Within DFT (r2SCAN), a single Al interstitial in borosilicate glass containing four B per 15 Si atoms (total cell charge +1, mean over cells of the lowest-energy site) (remark: this method missed its lab check; the glass is a bond-switching model) is found to have a minimum interatomic distance to Al of 1.69 Å.
Within r2SCAN+rVV10, a freestanding (001)-oriented ZrO₂ thin film 6 cation layers thick, cut from the ferroelectric orthorhombic Pca2_1 phase (polar axis c, with 1 × (3 O replaced by 2 N) on each face per 27 Å² cell, faces named by its polarization as cut) (remark: not checked against measurements; the film left that phase as it relaxed, and what it became depends on the search; the k-mesh can miss a band edge) is found to have an ionization energy I at the face with positive polarization charge of 6.38 eV, an ionization potential (IP) of the negative polar face of 5.85 eV, an electron affinity E_vac − E_C on the side with positive bound polarization charge of 3.79 eV, a P− surface electron affinity of 3.26 eV and a theoretical bandgap energy (counting any surface states) of 2.59 eV.
Within HSE06-D3(BJ)//r2SCAN+rVV10, the reaction Al(NH2)* + 2 F* → Al vacancy + AlF2(NH2)(g) at a top Al atom (originally bonded to 5 F) on α-AlF3(01-12) at its fivefold site (1.92 nm² cell) (remark: not checked against measurements) is found to have an etch product desorption energy of 5.65 eV.
R3m-phase InGaZnO₄ doped on the Zn site at Ti/(Ti + Zn) = 11.1 at.% (1.4×10²¹ Ti atoms/cm³) (ordered uncharged dopants in a crystal with separate gallium and zinc layers, r2SCAN-optimized lattice of the undoped material, spin-orbit effects ignored) was studied in LAK on r2SCAN geometries (remark: not checked against measurements), where its Fermi level relative to the conduction band minimum of the undoped host at the same electron concentration with a jellium background equals 1.312 eV.
the In + Cs system (two neutral atoms in free space) (energetically lowest electronic state obtained) was studied in scalar-relativistic r2SCAN, where its highest occupied molecular orbital energy at a separation of 2.4 Å equals -2.77 eV, its highest occupied molecular orbital energy at a separation of 2.6 Å equals -2.65 eV, its highest occupied molecular orbital energy at a separation of 2.8 Å equals -2.54 eV and its highest occupied molecular orbital energy at a separation of 3 Å equals -2.44 eV.
Within rev-vdW-DF2, the reaction Rh(cyclo[CH2CHCHCHCHCH])(MeCp)* → Rh(MeCp)* + cyclo[CH2CHCHCHCHCH]* on Rh(211) (remark: this method puts whole depositions too far uphill; a bond is so stretched that an adsorbate may be little more than its pieces) is found to have a reaction energy with each species adsorbed separately of -0.36 eV.
Within r2SCAN ΔSCF on r2SCAN+rVV10 geometries, a W atom (bonded to 6 F, and to O of the surface) of intact adsorbed WF6 on Mo(110)-(2×1) with 0.5 ML of O in threefold hollow sites (adsorption density 0.89 nm⁻²) (remark: its lab check passed, but had no case like this; its calibration, in a metal, may not carry over; less sure for a transition metal in a compound) is found to have a W 4f7/2 BE (vs. E_F, one-point calibration to experiment) of 35.05 eV.
Within RPBE//r2SCAN+rVV10, the ligand transfer F* + SOCl2 → Cl* + SOFCl, which hands Cl to a top Hf atom (originally bonded to 5 F and 3 O) on fluorinated m-HfO₂(-111) with 18.3 F/nm² (simulation cell with a 1.31 nm² cross-section parallel to the surface) (remark: r2SCAN+rVV10 missed its lab check on barriers; a higher saddle may lie on the way; other bonds change too; the barrier may be largely the molecule's release from another site; the starting site has a lower form; the surface is metastable, as it has a lower form) is found to have a barrier height measured from the adsorbed state of 0.51 eV, an E_TS − E_separated reactants of 0.95 eV, a reverse activation energy from the adsorbed products of 0.09 eV and an overall barrier height with desorption, max(E_j − E_i) for state j after state i of 0.95 eV.
A Zn atom (bonded to 4 O; to 5 O without the defect; 3.48 Å from the defect) at interstitial H (charge +1; as a hydroxyl; nearest metals Zn at 2.3 Å, In at 2.7 Å, Zn at 2.7 Å, Zn at 2.8 Å and In at 2.8 Å) in a-In-Zn-O (cation ratio In:Zn = 1:3) was studied in DFT (r2SCAN) (remark: not checked against measurements; a learned potential made the glass; without the cell's charged background, about 0.2 eV higher per unit of positive charge; with the core hole its sign may differ), where its initial-state Zn 1s core-level shift (CLS) from the mean Zn binding energy in the defect-free film equals -0.11 eV and its defect-induced initial-state shift in the Zn 1s binding energy of the same atom equals 0.38 eV.
the reaction Me-amd* → CH3CNCH3* + CH3N* on RuAl(100) (Me-amd: N,N'-dimethylacetamidinate) was studied in non-spin-polarized r2SCAN+rVV10//rev-vdW-DF2 in VASP (remark: the same calculation in rev-vdW-DF2 missed its lab check; these minima needn't be the lowest), where its ΔE‡_fwd relative to the local minimum adjoining the TS on the reactant side equals 0.182 eV and its reverse barrier height measured from the first local minimum past the saddle point equals 0.532 eV.
Within r2SCAN+rVV10, SiH₃(NiPr₂) on mono-H-terminated Ge(100)-(2×1), both dimer atoms carrying one H each (intact molecule, surface coverage 0.78 nm^-2) (remark: not checked against measurements) is found to have an adsorption energy (negative if bound) of -0.48 eV.
Within r2SCAN ΔSCF on HSE06 geometries, a Si atom (bonded to 3 Si at 2.37 to 2.53 Å; 2.0 Å from the defect's centre; 3.0 Å into the Si from the interface) at a Si vacancy (charge 0; 4.8 Å into the Si from the interface) in a stack of SiO₂-on-silicon system with (110) substrate orientation (remark: atoms' shifts narrowly missed their lab check; one small model of the interface; the frozen core made Si's shifts 12% too large in test molecules) is found to have a ΔBE (Si 2p, same atom, with defect minus without) of 0.15 eV.
Within ωB97M(2)//PBE0-D3(BJ), the gas-phase reaction AsH2(nPr) → AsH + C3H8 (remark: not checked against measurements) is found to have a heat of reaction at 298 K (ΔH, negative if exothermic) of 129.0 kJ mol⁻¹.
The reaction [C4H7O2]* + MoO2Cl2 → Cl* + [C4H7O2]MoO2Cl at a full inhibitor layer of butanoic acid (bound by nPrCOOH + NH2* → C4H7O2* + NH3; 4.3 per nm²), less one molecule per cell, on amorphous Si3N4 with 4.3 NH2 and 4.3 NH per nm² (1.16 nm² cell) was studied in ωB97M-V//r2SCAN+rVV10 (remark: not checked against measurements; an unconfirmed saddle; its edge-sharing tetrahedra may be unusually reactive; one patch of a glass that a learned potential made; the slab has a lower form), where its energy of the transition state with respect to the separated reactants equals 0.79 eV and its barrier height measured from the adsorbed state equals 1.67 eV.
B substituting for Si at the Σ5 (310)[001] symmetric tilt grain boundary in fluorite CoSi2 (substituting on the most compressed Si site, one solute atom per 0.89 nm²) was studied in DFT (r2SCAN) (remark: not checked against measurements), where its energy change on moving the solute from a substitutional site in bulk CoSi₂ to the segregation site equals -1.03 eV.
A P dopant on an Al site in α-Al₂O₃ (space group R-3c) (1×10²⁰ cm⁻³ of defects in the +2 charge state, neglecting phonon-carrier scattering) was studied in HSE06 (partly with r2SCAN force constants) + T-matrix and Boltzmann transport (remark: the same calculation in r2SCAN missed its lab check on dopants that give free carriers; the defect's scattering is probably a little low), where its mean defect-induced phonon scattering rate at 2 THz equals 0.20 ns⁻¹, its mean defect-induced phonon scattering rate at 3 THz equals 1.2 ns⁻¹, its mean defect-induced phonon scattering rate at 4 THz equals 4.9 ns⁻¹, its mean defect-induced phonon scattering rate at 6 THz equals 73 ns⁻¹, its mean defect-induced phonon scattering rate at 8 THz equals 100 ns⁻¹ and its mean defect-induced phonon scattering rate at 12 THz equals 130 ns⁻¹.